compound; space group; case; theory; energy relative to the unstrained cell [meV/atom]; mean in-plane stress, positive in tension [GPa]
ordered Ge0.5Si2.5N4; Pm; +1.5% biaxial strain parallel to (001), zero out-of-plane strain; PET-OMat-S (machine-learned potential); 7.725; 7.340